- lanthanum platinum silicide (LaPt$_{2}$Si$_{2}$) [P4/nmm]: r2SCAN meta-GGA spectral reflectance R(λ) at 450 nm 39 %, spectral reflectance R(λ) at 550 nm 42 %, spectral reflectance R(λ) at 633 nm 48 %, spectral reflectance R(λ) at 650 nm 48 %
- rubidium lead telluride (Rb$_{2}$PbTe$_{2}$) [P2$_{1}$/c]: r2SCAN+rVV10 ⟨V$_{Bader}$⟩(Rb) 32.2 Å^3, ⟨V$_{Bader}$⟩(Pb) 34.1 Å^3, ⟨V$_{Bader}$⟩(Te) 60.2 Å^3
- C$_{24}$H$_{27}$N$_{3}$O$_{8}$SZn [P1]: r2SCAN+rVV10 first-neighbor distance r(H–O) 0.98 angstrom, first-neighbor distance r(N–H) 1.02 angstrom, first-neighbor distance r(H–C) 1.08 angstrom, first-neighbor distance r(C–O) 1.25 angstrom, first-neighbor distance r(C–C) 1.34 angstrom, first-neighbor distance r(N–C) 1.34 angstrom
- yttrium iron rhodium germanide (YFeRhGe$_{2}$) [I$\bar{4}$m2]: r2SCAN meta-GGA plasma energy ħω_p 1.92 eV, square root of the mean-square Fermi velocity 2.70 ×10⁵ m/s, ρλ 38.6 ×10⁻¹⁶ Ω m², smallest principal plasma frequency 1.78 eV, plasma frequency along the direction where it is highest 2.17 eV, ρλ along the most favorable axis 29.0 ×10⁻¹⁶ Ω m²